DFT results

stannite-type CuZn₂InS₄
functional: r2SCAN+rVV10
crystal density: 4.51 g/cm³
ΔE vs. competing phases: 5 meV per atom
cohesive energy of the solid: 3.60 eV atom⁻¹

germanium monotelluride (space group P6₃/mmc)
functional: r2SCAN+D4
crystal density: 6.25 g/cm³
electronic DOS g(E_F): 0.01 per eV per atom
expt.: GeTe (R3m): density 6.2 g/cm³ (approximate)